crystal; space group; functional; transverse wave speed cT in a polycrystalline solid [km/s]; Debye temperature from elastic wave velocities [K]
Cu7Ag; P-6m2, #187; SevenNet-0 (machine-learned potential); 2.053; 296.1